Simulation summary

r²SCAN+rVV10 run on Al-doped wurtzite Ga0.75Sc0.25N with Al on 25% of cation sites, zero stress, single Ga24Sc12Al12N48 SQS, homogeneous polarization switching via the nonpolar h-BN-like phase finished: spontaneous polarisation along c, taken as half the switched charge = 120.3 μC/cm2, mean distance moved by the anions relative to the cations = 1.173 Å, path-averaged effective charge of an anion = -3.00 e
ωB97M-V/SMD//B3LYP-D4 run on SiF2-Si bond cleavage on model Si(100) (edge of a Si10 cage, H caps, etchant: F⁻, solvent: water), plus 3 explicit H2O, etchant conc. 1 M, proceeding associatively (remark: this method missed its lab check) finished: electronic energy of the reactant complex relative to the isolated reactants = -25.9 kJ mol⁻¹, electronic energy ΔE of the first intermediate (an adduct) with the separated reactants as zero = -86.0 kJ mol⁻¹, electronic energy of the second transition state relative to the separated reactants (Si-O forms and Si-Si breaks) = -40.7 kJ/mol, ΔE_elec of INT2 (bond broken, new group on the center) vs. separated reactants = -49.1 kJ mol⁻¹, ΔEel of the H-transfer transition state TS3 vs. separated reactants = -39.4 kJ mol⁻¹, ΔE_elec of the product complex vs. separated reactants = -181.3 kJ mol⁻¹
binary-encounter-Bethe (BEB) theory on Hartree-Fock orbitals with an ωB97M-V threshold run on gaseous OsI2, name: osmium diiodide (remark: not checked against measurements; its ionization threshold is unsure; Hartree-Fock's electronic state may differ from DFT's) finished: electron-impact total ionization cross section (TICS) at 10 eV = 0.111 Å², electron-impact total ionization cross section (TICS) at 12 eV = 1.43 Å², electron-impact total ionization cross section (TICS) at 15 eV = 4.20 Å², electron-impact total ionization cross section (TICS) at 20 eV = 8.04 Å², electron-impact total ionization cross section (TICS) at 30 eV = 12.3 Å², electron-impact total ionization cross section (TICS) at 50 eV = 14.9 Å²
r²SCAN+rVV10 run on Co cluster with 5 atoms on Al(111), lowest-energy geometry found, no chemical reaction with the support (remark: this method missed its lab check; rests on an intact structure that is metastable against reacting with the surface) finished: binding energy per atom relative to isolated adatoms (positive = bound) = 0.73 eV, per-atom atomisation energy of the adsorbed cluster into gas-phase atoms, leaving the clean slab = 3.90 eV, E_3 + E_2 − EN (adsorbed clusters, N the total number of atoms) = 1.28 eV